Calculated properties

Within r2SCAN meta-GGA, cubic TiCrMnAl in F-43m is found to have an intraband plasma frequency of 1.34 eV, a √⟨v_F²⟩ of 1.44 ×10⁵ m/s, a ρ_0 × λ of 42.6 ×10⁻¹⁶ Ω m² and a degree of spin polarization of the current of -79 %.
Within r2SCAN meta-GGA, Ni3Cu in P4/mmm is found to have an intraband plasma frequency of 4.95 eV, a √⟨v_F²⟩ of 3.67 ×10⁵ m/s, a ρ_0 × λ of 8.31 ×10⁻¹⁶ Ω m², a lowest plasma frequency ω_p of 4.03 eV, a highest plasma frequency ω_p in any direction of 5.35 eV and a resistivity × MFP along the best axis of 7.00 ×10⁻¹⁶ Ω m².